r2SCAN+rVV10 predicts that HCOOH adsorbed on α-cristobalite SiO2(101) with 4.9 single silanols per nm² (coverage 0.61 per nm², intact) has a shortest hydrogen bond (O-H···O, from the adsorbate's H to the acceptor) of 1.63 Å, a largest change in C-O bond length on adsorption of -0.041 Å, a largest change in O-H bond length on adsorption of 0.032 Å and a largest change in C-H bond length on adsorption of -0.001 Å.